First-principles data

compound, space group, system, theory, remark, "relative resistivity change in a transverse magnetic field (orbital effect, averaged over three axes, B times mean free path of 100 T nm) [%]", "relative resistivity change in a transverse magnetic field (orbital effect, averaged over three axes, B times mean free path of 1000 T nm) [%]", "longitudinal orbital magnetoresistance Δρ/ρ at Bℓ = 100 T nm, averaged over three axes [%]", "longitudinal orbital magnetoresistance Δρ/ρ at Bℓ = 1000 T nm, averaged over three axes [%]"
Mo3CoB3, Cmcm, "r2SCAN structure, axes a < b < c", HSE06 + Boltzmann transport with a constant mean free path, not checked against measurements, 4.2, 89, 2.1, 32